DFT results

Crystal & Symmetry & System & Functional & Result \\
\hline
TaRuN2 & P3m1 & - & DFT (LDA) & D(E) averaged from about 0.2 eV below to about 0.2 eV above E_F 0.371 states/eV per atom; average Fermi velocity 5.546 10⁵ m/s \\
WVN2 & P63/mmc & - & DFT (LDA) & D(E) averaged from about 0.2 eV below to about 0.2 eV above E_F 0.274 states/eV per atom \\
CaCuO2 & P4/mmm & -4.5% biaxial strain in the (100) plane & DFT-PBE & D(E) averaged from about 0.2 eV below to about 0.2 eV above E_F 0.181 states/eV per atom; average Fermi velocity 6.456 10⁵ m/s; strain energy 37.69 meV atom⁻¹; avg. in-plane stress (+ = tension) -12.11 GPa \\
Nb3Co3SnGeSi2 & Pm & - & DFT (r2SCAN) & D(E) averaged from about 0.2 eV below to about 0.2 eV above E_F 0.765 states/eV per atom \\
Pb4C3Ge & P3m1 & - & rev-vdW-DF2 & D(E) averaged from about 0.2 eV below to about 0.2 eV above E_F 0.319 states/eV per atom \\
cubic Laves phase YIr2 & - & +1% biaxial strain in the (001) plane, other dimensions held & DFT-PBE & D(E) averaged from about 0.2 eV below to about 0.2 eV above E_F 0.618 states/eV per atom \\
L10 AgAu & P4/mmm & +2% uniaxial strain along [100] & optB88-vdW & D(E) averaged from about 0.2 eV below to about 0.2 eV above E_F 0.293 states/eV per atom; average Fermi velocity 12.47 10⁵ m/s; strain energy 0.960 meV atom⁻¹; σ_uniaxial (tensile > 0) 0.913 GPa \\
hexagonal close-packed titanium & - & +1% biaxial strain in the (0001) plane & DFT-PBE & D(E) averaged from about 0.2 eV below to about 0.2 eV above E_F 1.099 states/eV per atom; average Fermi velocity 2.704 10⁵ m/s; strain energy 1.906 meV atom⁻¹; avg. in-plane stress (+ = tension) 1.846 GPa \\
Sr2TiRuO6 & P4/mmm & at 1.5 GPa & AM05 & D(E) averaged from about 0.2 eV below to about 0.2 eV above E_F 0.383 states/eV per atom; spin polarisation in the vicinity of the Fermi level 9.13 %; largest atomic spin magnetic moment 0.171 μ_B \\
FeBrCl & - & 2D sheet & DFT-PBEsol & D(E) averaged from about 0.2 eV below to about 0.2 eV above E_F 0.772 states/eV per atom; spin polarisation in the vicinity of the Fermi level -100 %; largest atomic spin magnetic moment 3.425 μ_B \\
SbNbBi2Br2 & P-6m2 & - & DFT-PBE & D(E) averaged from about 0.2 eV below to about 0.2 eV above E_F 0.500 states/eV per atom \\
RuNi & P-3m1 & - & DFT (r2SCAN) & D(E) averaged from about 0.2 eV below to about 0.2 eV above E_F 1.306 states/eV per atom; average Fermi velocity 2.969 10⁵ m/s \\